Within r2SCAN, Cu3KO6Zr2 (No. 12) is found to have a density of 4.77 g/cm^3, an energy relative to competing phases of 73 meV/atom and an E_coh of 5.63 eV per atom. V2WC3 (Immm) was studied in r2SCAN, where its density equals 9.43 g/cm^3, its energy relative to competing phases equals 161 meV/atom, its E_coh equals 6.99 eV per atom and its DOS(EF) equals 0.54 per eV per atom. AlPt2Sr2 (No. 43) was studied in r2SCAN, where its density equals 8.17 g/cm^3, its energy relative to competing phases equals 15 meV/atom, its E_coh equals 4.66 eV per atom and its DOS(EF) equals 0.46 per eV per atom. Within r2SCAN, Mg4Zn3O7 (C2/m) is found to have a density of 5.07 g/cm^3, an energy relative to competing phases of 39 meV/atom and an E_coh of 4.59 eV per atom. Within r2SCAN, Be2Ti (No. 191) is found to have a density of 3.21 g/cm^3, an E_coh of 4.26 eV per atom and a DOS(EF) of 0.586 per eV per atom. In experiments on Be2Ti (Fd-3m), the density is 3.21 g/cm³ (powder, pycnometry). Within r2SCAN, CsHfN4Re (No. 166) is found to have a density of 5.85 g/cm^3, an energy relative to competing phases of 54 meV/atom and an E_coh of 5.62 eV per atom. Within r2SCAN, Hf3N2Zr5 (No. 72) is found to have a density of 9.02 g/cm^3, an energy relative to competing phases of 110 meV/atom, an E_coh of 6.44 eV per atom and a DOS(EF) of 0.83 per eV per atom. Within r2SCAN, Al2C3N6 (No. 44) is found to have a density of 1.15 g/cm^3 and an E_coh of 5.79 eV per atom. GeS8Ta4 (No. 194) was studied in r²SCAN+rVV10, where its density equals 6.80 g/cm^3, its energy relative to competing phases equals -2 meV/atom, its E_coh equals 5.89 eV per atom and its DOS(EF) equals 0.31 per eV per atom. N35Si14Ta8TlW6 (No. 174) was studied in r2SCAN, where its density equals 7.71 g/cm^3, its energy relative to competing phases equals 33 meV/atom, its E_coh equals 6.55 eV per atom and its DOS(EF) equals 0.01 per eV per atom. pyrochlore O7Ti2Y2 (No. 227) was studied in r2SCAN, where its density equals 4.98 g/cm^3, its energy relative to competing phases equals 9 meV/atom and its E_coh equals 7.05 eV per atom. When it is measured, the density is 5.03 g/cm³ (pyrochlore, directly measured density). O16P4Sn3Sr (No. 4) was studied in PBEsol, where its density equals 4.35 g/cm^3. Within PBEsol, HfN2Sc (No. 123) is found to have a density of 9.31 g/cm^3, an energy relative to competing phases of -7 meV/atom and a DOS(EF) of 0.21 per eV per atom. Al8Cu6LaO24Tl (No. 200) was studied in r2SCAN, where its density equals 6.01 g/cm^3, its energy relative to competing phases equals 27 meV/atom and its E_coh equals 5.32 eV per atom. BeCuTe2 (No. 160) was studied in optB86b-vdW, where its density equals 5.75 g/cm^3, its energy relative to competing phases equals 47 meV/atom and its DOS(EF) equals 0.43 per eV per atom. Within r2SCAN, ScNi2P2 (I4/mmm) is found to have a density of 5.77 g/cm^3, an energy relative to competing phases of 6 meV/atom, an E_coh of 5.03 eV per atom and a DOS(EF) of 0.28 per eV per atom.